{"compound": "dimolybdenum carbide", "space_group": "Pbcn", "system": "vacancy-mediated Be diffusion, substituting for Mo, with an Mo vacancy partner, cell setting a < c < b", "method": "optB86b-vdW on r2SCAN geometries", "remark": "the same calculation in r2SCAN missed its lab check", "activation energy of diffusion at a fixed vacancy concentration [eV]": 2.06}
{"compound": "zirconium nitride", "space_group": "Fm-3m", "system": "vacancy-mediated Sb diffusion, substitutional on the Zr site, paired with V_Zr", "method": "optB86b-vdW on r2SCAN geometries", "remark": "the same calculation in r2SCAN missed its lab check", "activation energy of diffusion at a fixed vacancy concentration [eV]": 3.83}
{"compound": "ruthenium monosilicide", "space_group": "Pm-3m", "system": "vacancy-mediated Ca diffusion, substitutional on the Ru site, paired with V_Ru", "method": "PBEsol on r2SCAN geometries", "remark": "the same calculation in r2SCAN missed its lab check; may not be converged with the cell's size; an upper bound", "activation energy of diffusion at a fixed vacancy concentration [eV]": 3.21}
{"compound": "divanadium nitride", "space_group": "P-31m", "system": "vacancy-mediated In diffusion, on the V sublattice, in a pair with one V vacancy", "method": "RPBE on r2SCAN geometries", "remark": "the same calculation in r2SCAN missed its lab check", "activation energy of diffusion at a fixed vacancy concentration [eV]": 2.16}
{"compound": "niobium trialuminide", "space_group": "I4/mmm", "system": "vacancy-mediated W diffusion, begun from W on an Al site and an Al vacancy, lowest pair configuration with W relocated to an Nb site", "method": "optB86b-vdW on r2SCAN geometries", "remark": "the same calculation in r2SCAN missed its lab check; an upper bound", "activation energy of diffusion at a fixed vacancy concentration [eV]": 0.54}
{"compound": "Ta2AlC", "space_group": "P63/mmc", "system": "Na migration by the vacancy mechanism, on Al's site, paired with a vacancy of Al", "method": "r²SCAN", "remark": "this method missed its lab check", "activation energy of diffusion at a fixed vacancy concentration [eV]": 1.01}
{"compound": "RuTi", "space_group": "Pm-3m", "system": "vacancy-mediated Li diffusion, substitutional on the Ru site, paired with V_Ru", "method": "PBEsol on r2SCAN geometries", "remark": "the same calculation in r2SCAN missed its lab check; an upper bound", "activation energy of diffusion at a fixed vacancy concentration [eV]": 4.08}
{"compound": "titanium silicon carbide", "space_group": "P63/mmc", "system": "vacancy-mediated La diffusion, substitutional on the Si site, paired with V_Si", "method": "RPBE on r2SCAN geometries", "remark": "the same calculation in r2SCAN missed its lab check", "activation energy of diffusion at a fixed vacancy concentration [eV]": 0.69}
{"compound": "niobium nitride", "space_group": "P-6m2", "system": "vacancy-mediated Ga diffusion, substitutional on the N site, paired with V_N", "method": "PBEsol on r2SCAN geometries", "remark": "the same calculation in r2SCAN missed its lab check", "activation energy of diffusion at a fixed vacancy concentration [eV]": 2.65}
{"compound": "dinickel silicide", "space_group": "Pnma", "system": "vacancy-mediated Os diffusion, at a Ni lattice site with a paired Ni vacancy, cell axes ordered b < a < c", "method": "optB86b-vdW on r2SCAN geometries", "remark": "the same calculation in r2SCAN missed its lab check", "activation energy of diffusion at a fixed vacancy concentration [eV]": 1.50}
{"compound": "WC", "space_group": "P-6m2", "system": "Ge migration by the vacancy mechanism, on C's site, paired with a vacancy of C", "method": "optB86b-vdW on r2SCAN geometries", "remark": "the same calculation in r2SCAN missed its lab check", "activation energy of diffusion at a fixed vacancy concentration [eV]": 3.34}
{"compound": "rhodium aluminide", "space_group": "Pm-3m", "system": "vacancy-mediated Mg diffusion, substitutional on the Rh site, paired with V_Rh", "method": "PBEsol on r2SCAN geometries", "remark": "the same calculation in r2SCAN missed its lab check; an upper bound", "activation energy of diffusion at a fixed vacancy concentration [eV]": 3.48}
{"compound": "TiSi2", "space_group": "Cmcm", "system": "Cr migration by the vacancy mechanism, on Ti's site, paired with a vacancy of Ti, axes a < c < b", "method": "RPBE on r2SCAN geometries", "remark": "the same calculation in r2SCAN missed its lab check; an upper bound", "activation energy of diffusion at a fixed vacancy concentration [eV]": 4.29}
{"compound": "hafnium diboride", "space_group": "P6/mmm", "system": "vacancy-mediated Ir diffusion, substitutional on the Hf site, paired with V_Hf", "method": "r²SCAN", "remark": "this method missed its lab check; may not be converged with the cell's size", "activation energy of diffusion at a fixed vacancy concentration [eV]": 4.47}
{"compound": "TiSi", "space_group": "Pnma", "system": "Co migration by the vacancy mechanism, on Ti's site, paired with a vacancy of Ti, axes b < c < a", "method": "optB86b-vdW on r2SCAN geometries", "remark": "the same calculation in r2SCAN missed its lab check", "activation energy of diffusion at a fixed vacancy concentration [eV]": 2.73}
{"compound": "TaN", "space_group": "P-62m", "system": "Al migration by the vacancy mechanism, on Ta's site, paired with a vacancy of Ta", "method": "r²SCAN", "remark": "this method missed its lab check; may not be converged with the cell's size", "activation energy of diffusion at a fixed vacancy concentration [eV]": 4.05}
{"compound": "purple plague", "space_group": "Fm-3m", "system": "vacancy-mediated Fe diffusion, substitutional on the Al site, paired with V_Al", "method": "PBEsol on r2SCAN geometries", "remark": "the same calculation in r2SCAN missed its lab check; a lower path may be missing", "activation energy of diffusion at a fixed vacancy concentration [eV]": 0.82}
{"compound": "Ru2Al3", "space_group": "I4/mmm", "system": "vacancy-mediated Y diffusion, substitutional on the Al site, paired with V_Al", "method": "PBEsol on r2SCAN geometries", "remark": "the same calculation in r2SCAN missed its lab check; an upper bound", "activation energy of diffusion at a fixed vacancy concentration [eV]": 1.26}
{"compound": "Nb2N", "space_group": "P-31m", "system": "Cr migration by the vacancy mechanism, on Nb's site, paired with a vacancy of Nb", "method": "PBEsol on r2SCAN geometries", "remark": "the same calculation in r2SCAN missed its lab check", "activation energy of diffusion at a fixed vacancy concentration [eV]": 2.87}
{"compound": "Mo3Al", "space_group": "Pm-3n", "system": "Cd migration by the vacancy mechanism, on Mo's site, paired with a vacancy of Mo", "method": "PBEsol on r2SCAN geometries", "remark": "the same calculation in r2SCAN missed its lab check; an upper bound", "activation energy of diffusion at a fixed vacancy concentration [eV]": 2.40}
{"compound": "molybdenum monocarbide", "space_group": "P-6m2", "system": "vacancy-mediated Bi diffusion, substitutional on the Mo site, paired with V_Mo", "method": "optB86b-vdW on r2SCAN geometries", "remark": "the same calculation in r2SCAN missed its lab check", "activation energy of diffusion at a fixed vacancy concentration [eV]": 2.26}